Calculated properties

formula	space group	system	lab value	functional	remark	WF [eV]
Nb6AsP5	Imm2	(010) surface, 15.0 Å film	-	DFT (PBE)	-	4.72
TiCuAl3	P3m1	(11-20) surface, 6.2 Å film	-	DFT (PBE)	-	4.29
CaGa2	P63/mmc	(10-10) surface, 3.9 Å film	-	DFT (PBE)	-	3.35
hcp Hf(10-10) slab	P63/mmc, No. 194	film thickness 21.9 Å	Hf (P63/mmc): work function = 3.9 eV (commercially pure, 0.2-3% Zr)	DFT-LDA	-	4.12
FeSi-type ZrSb(001) slab	-	film thickness 5.6 Å	-	BLYP	-	3.96
CuMgS2	C2/m	(100) surface, 10.0 Å film	-	DFT (PBEsol)	-	5.26
rock-salt InN	Fm-3m	(001) surface, 18.6 Å film	-	DFT-LDA	doubtful	4.57
L12 PtNi3(111) slab	-	film thickness 10.6 Å	-	DFT (PBE)	-	5.16